Simulation summary

HSE06 with spin–orbit coupling run on IrBi2 (P21/c) finished: intrinsic Seebeck coefficient at 300 K = -3 μV K⁻¹, intrinsic Seebeck coefficient at 600 K = 13 μV K⁻¹, intrinsic Seebeck coefficient at 900 K = -1 μV K⁻¹
r²SCAN with spin–orbit coupling run on HfSe2 (R-3m), holes (remark: The undoped crystal's own electrons and holes change the coefficient by 10 μV/K or more up to 10¹⁸ per cm³ at 600 K and up to 10¹⁹ at 900 K, and the second set's often at heavier doping and lower temperature too. Those values hang on the gap, and on giving electrons and holes the same relaxation time. r2SCAN usually makes a gap too narrow. HSE06 gives these bands a gap of 0.83 eV) finished: Seebeck coefficient S at T = 600 K and doping concentration 1e+18 cm⁻³ = 395 μV K⁻¹, Seebeck coefficient S at T = 600 K and doping concentration 1e+19 cm⁻³ = 331 μV K⁻¹, Seebeck coefficient S at T = 600 K and doping concentration 1e+20 cm⁻³ = 166 μV K⁻¹, Seebeck coefficient S at T = 600 K and doping concentration 1e+21 cm⁻³ = 60 μV K⁻¹
r2SCAN run on NaLa2(CO3)3F (P-6m2) finished: average frequency weighted by the Na partial VDOS = 187 cm^-1, average frequency weighted by the La partial VDOS = 138 cm^-1, average frequency weighted by the C partial VDOS = 1013 cm^-1, average frequency weighted by the O partial VDOS = 500 cm^-1, average frequency weighted by the F partial VDOS = 218 cm^-1
r2SCAN run on Nb5Al2C3 (R-3m) finished: EPC constant λ = 0.35, share of the total EPC constant due to the three lowest-frequency phonon branches = 20 %, superconducting transition temperature = 0.18 K, Tc (anisotropic) = 0.77 K, Tc^McMillan = 0.21 K, superconducting transition temperature from the Allen–Dynes formula = 0.22 K
r²SCAN+U run on Fe3(BO3)2 (Pnnm) finished: √⟨u_a²⟩ of Fe at 298 K = 0.083 angstrom, root-mean-square displacement of iron atoms along b at 298 K = 0.074 angstrom, Fe c-axis RMS displacement at 298 K = 0.079 angstrom, √⟨u_a²⟩ of B at 298 K = 0.068 angstrom, root-mean-square displacement of boron atoms along b at 298 K = 0.075 angstrom, B c-axis RMS displacement at 298 K = 0.076 angstrom
r2SCAN run on α-lithium aluminate (R-3m), at 600 kelvin finished: phonon frequency below which 50% of the heat is carried = 230 cm^-1, phonon frequency below which 90% of the heat is carried = 551 cm^-1
r²SCAN+U run on AgNiF3 (R-3c) finished: average frequency weighted by the Ag partial VDOS = 80 cm^-1, average frequency weighted by the Ni partial VDOS = 235 cm^-1, average frequency weighted by the F partial VDOS = 268 cm^-1
r2SCAN run on BeCN2 (I-42d) finished: Frohlich constant for electrons = 1.51, stabilisation energy of the electron polaron = 171 meV, effective mass of the electron polaron = 1.2 m_0, hole Fröhlich coupling constant = 2.41, Eb (hole polaron) = 271 meV, hole-polaron mass m_pol = 3.4 m_0
r²SCAN and r²SCAN+rVV10 run on Sr6N2Te3 (R-3c) finished: static εr = 14
r²SCAN+rVV10 run on In2TeS2 (I4_1md), at 600 kelvin finished: frequency at which the normalised accumulated lattice thermal conductivity for 100 nm crystallites reaches 50% = 28 cm^-1, frequency at which the normalised accumulated lattice thermal conductivity for 100 nm crystallites reaches 90% = 128 cm^-1
HSE06 with spin–orbit coupling run on sodium tetrathiostannate (Na4SnS4) (P-42_1c), CB electrons finished: Seebeck coefficient S at T = 900 K and doping concentration 1e+18 cm⁻³ = -497 μV K⁻¹, Seebeck coefficient S at T = 900 K and doping concentration 1e+19 cm⁻³ = -302 μV K⁻¹, Seebeck coefficient S at T = 900 K and doping concentration 1e+20 cm⁻³ = -128 μV K⁻¹
r²SCAN+rVV10 run on CsBi2CuS4 (Cmc2_1) finished: Cu–S nearest-neighbor distance = 2.27 angstrom, Bi–S nearest-neighbor distance = 2.69 angstrom, Cs–S nearest-neighbor distance = 3.41 angstrom
r2SCAN run on SnP (I4mm) finished: plasma frequency ωp = 7.4 eV, rms Fermi velocity √⟨v_F²⟩ = 1.39 ×10⁶ m/s, spin-summed Fermi-level DOS = 0.24 per eV per atom, EPC constant λ = 0.37, λtr = 0.43, phonon energy at which the cumulative transport electron-phonon coupling reaches half its total = 25 meV
r²SCAN+U and HSE06 run on NiSc2TiO6 (R3) finished: static εr = 19
HSE06 with spin–orbit coupling run on sodium pyrosulfate (Na2S2O7) (P-1), hole carriers (remark: The holes are so heavy that they may hop rather than move in bands, which the calculation assumes) finished: Seebeck coefficient S at T = 900 K and doping concentration 1e+18 cm⁻³ = 806 μV K⁻¹, Seebeck coefficient S at T = 900 K and doping concentration 1e+19 cm⁻³ = 607 μV K⁻¹, Seebeck coefficient S at T = 900 K and doping concentration 1e+20 cm⁻³ = 409 μV K⁻¹, Seebeck coefficient S at T = 900 K and doping concentration 1e+21 cm⁻³ = 209 μV K⁻¹
HSE06 run on Y6WO12 (R-3), Y 3d5/2 XPS peak finished: binding energy with respect to the top of the valence band = 152.94 eV
r2SCAN run on thallium hexafluorosilicate (Tl2SiF6) (Fm-3m) finished: average on-site IFC (Tl) = 29 N/m, average on-site IFC (Si) = 603 N/m, average on-site IFC (F) = 165 N/m
r²SCAN+U run on jarosite-type RbFe3(SeO4)2(OH)6 finished: root-mean-square displacement of Rb along one axis at 0 K = 0.046 angstrom, root-mean-square displacement of Fe along one axis at 0 K = 0.042 angstrom, root-mean-square displacement of H along one axis at 0 K = 0.137 angstrom, root-mean-square displacement of Se along one axis at 0 K = 0.037 angstrom, root-mean-square displacement of O along one axis at 0 K = 0.063 angstrom
r²SCAN+U run on Ba2NiO4 (I4/mmm), at 300 K finished: median MFP of heat-carrying phonons = 21 nm, median velocity of the phonons responsible for heat conduction = 2.4 km/s, median τph (heat carriers) = 7.3 ps
r2SCAN run on Ag3Sn2Ge3P6 (I-43m) finished: maximum longitudinal piezoelectric stress coefficient = 0.01 C/m2, maximum longitudinal piezoelectric strain coefficient = 0.1 pC/N, largest shear piezoelectric strain coefficient = 0.1 pC/N, hydrostatic d coefficient magnitude = 0.0 pC/N, largest longitudinal piezoelectric voltage constant = 0.3 mV m/N, maximum k_t² = 0.0 %
r²SCAN with spin–orbit coupling run on aluminum niobate (AlNbO4) (C2/m), hole carriers (remark: The holes are so heavy that they may hop rather than move in bands, which the calculation assumes) finished: Seebeck coefficient S at T = 900 K and doping concentration 1e+18 cm⁻³ = 791 μV K⁻¹, Seebeck coefficient S at T = 900 K and doping concentration 1e+19 cm⁻³ = 593 μV K⁻¹, Seebeck coefficient S at T = 900 K and doping concentration 1e+20 cm⁻³ = 394 μV K⁻¹, Seebeck coefficient S at T = 900 K and doping concentration 1e+21 cm⁻³ = 193 μV K⁻¹
r²SCAN+rVV10 run on YAlSe3 (Cmc2_1), at 300 kelvin finished: median velocity of phonons carrying heat along the worst-conducting direction = 1.0 km/s, median phonon scattering time for heat-carrying modes in the direction of poorest heat conduction = 58 ps
r2SCAN run on NaNbSeS (P6_3mc), at 300 kelvin finished: frequency at which the normalised accumulated lattice thermal conductivity for 100 nm crystallites reaches 50% = 104 cm^-1, frequency at which the normalised accumulated lattice thermal conductivity for 100 nm crystallites reaches 90% = 167 cm^-1
HSE06 with spin–orbit coupling run on Hg2CdZnS4 (I-42m) finished: σ/τ (undoped, 900 K) = 0.0013 ×10¹⁸ per Ω m s